compound  symmetry  case  method  remark  result
Sr3Sn2O7  Cmcm  Ag_Sn center, 1 in 8  mBEEF  -  total magnetic moment per cell 1 μ_B; largest on-site spin moment 0.339 μ_B
β-aluminum titanate  -  W_Ti center, 1 in 6  DFT-PBEsol  -  total magnetic moment per cell 2 μ_B
Zn3Al2Te6  R3  neutral Al vacancy (site 2 of 2), 33-atom cell  DFT-PBEsol  doubtful: the moment doesn't fit the electron count, so bands are partly filled on this k-mesh  total magnetic moment per cell 0.555 μ_B; largest on-site spin moment 0.049 μ_B
VAu6Cu  Pmmm  Ag_Cu center, 1 in 4  DFT-r2SCAN  -  total magnetic moment per cell 0.000 μ_B; largest on-site spin moment 2.791 μ_B
K2CuVS4  Fddd  As_S center, 1 in 16  r²SCAN+rVV10  -  total magnetic moment per cell 1 μ_B; largest on-site spin moment 0.300 μ_B
CrBO4  I-4  B_i^{0} center, 30-atom cell  DFT-PBEsol  -  total magnetic moment per cell 8 μ_B; largest on-site spin moment 2.745 μ_B
Zn3GeTe2F6  C2  Bi_Te center, 12.5% Bi  r²SCAN+D3(BJ)  -  total magnetic moment per cell 1 μ_B; largest on-site spin moment 0.274 μ_B
rock salt tin telluride  Fm-3m  Ti_Sn center, 1 in 16  r²SCAN+rVV10  -  total magnetic moment per cell 2 μ_B; largest on-site spin moment 1.728 μ_B
In3Ga4P5As2  R3m  Si substituting for Ga (site 3 of 4), 1 in 12  DFT-PBEsol  doubtful: it relaxed to a cell whose proportions differ from the given one's by over 8%  total magnetic moment per cell 0.110 μ_B; largest on-site spin moment 0.009 μ_B
KLi6BiO6  R-3m  V_Li^{0} center, 28-atom cell  DFT-PBEsol  -  total magnetic moment per cell 0.926 μ_B; largest on-site spin moment 0.113 μ_B
germanium nitride  I41/amd  Co_Ge center (4-fold site), 1 in 12  DFT-r2SCAN  doubtful: the moment doesn't fit the electron count, so bands are partly filled on this k-mesh  total magnetic moment per cell 4.549 μ_B; largest on-site spin moment 2.836 μ_B
Ba2VN3  Cmcm  S_N center (6-fold site), 1 in 18  r²SCAN+rVV10  doubtful: the moment doesn't fit the electron count, so bands are partly filled on this k-mesh  total magnetic moment per cell 0.833 μ_B; largest on-site spin moment 0.195 μ_B
stannite Cu2CdSnSe4  I-42m  Ta substituting for Sn, 1 in 4  DFT-r2SCAN  doubtful: the moment doesn't fit the electron count, so bands are partly filled on this k-mesh  total magnetic moment per cell 0.555 μ_B; largest on-site spin moment 0.317 μ_B
Sc4CoNi3  P4/mmm  Al_Ni center (site 2 of 2), 1 in 12  DFT-PBEsol  doubtful  total magnetic moment per cell 1.19 μ_B
potassium tetrabromoplatinate(II)  P4/mmm  Te_Br center, 1 in 16  r²SCAN+D3(BJ)  -  total magnetic moment per cell 1 μ_B
Ga2Al6As5Sb3  Cm  V_Sb^{0} center (site 2 of 3), 48-atom cell  TM  doubtful  total magnetic moment per cell 0.316 μ_B; largest on-site spin moment 0.031 μ_B